r2SCAN+rVV10 run on MgAg2Zn (Fm-3m) finished: calculated band gap = 0.00 eV
DFT-HSE06 run on TbP5 (P21/m) (remark: 4f levels left out) finished: calculated band gap = 0.63 eV
r2SCAN+rVV10 run on Na3SbTe3 (P213) finished: calculated band gap = 1.72 eV
DFT-HSE06 run on Pr2Sn2O7 (Fd-3m) (remark: 4f levels left out) finished: calculated band gap = 4.46 eV
r2SCAN+rVV10 run on VMoB2 (Amm2) finished: calculated band gap = 0.00 eV
HSE06 with spin-orbit coupling run on Na3Au3Bi2 (R-3m) finished: calculated band gap = 0.00 eV
G0W0 with spin-orbit coupling run on BiMgS2Br (C2/m) finished: calculated band gap = 2.97 eV
DFT-HSE06 run on TlVCl3 (P63/mmc) finished: calculated band gap = 3.48 eV